DFT results

We ran r²SCAN on a (001)-oriented TiW surface [#38] (Ti₃W termination above 3 W) and found that its work function is 4.52 eV.
When a (100)-oriented Cr3Si-type Nb₃Rh surface (Nb termination above Nb₂Rh) is calculated with r²SCAN, the work function is 3.84 eV.
When a (10-11)-oriented LaPd₂Ga₃ surface [#191] (Pd termination above Ga) is calculated with r²SCAN, the work function is 4.30 eV.
When a (10-10)-oriented Ti₂Te₃ surface [#148] (Ti₂Te₃ termination above Ti₂Te₃) is calculated with r²SCAN+rVV10, the work function is 4.75 eV.